Simulation summary

[PET-OMat-S (machine-learned potential)] ErRu2GaC (space group Cmcm): bulk modulus = 152 GPa
[DFT-PBEsol] WCo8 (space group I4/mmm): net magnetic moment μ = 0.99 μ_B/atom